LiF(001) (rock salt type)–Pt(111) interface | r2SCAN+rVV10 | film–substrate separation 2.90 Å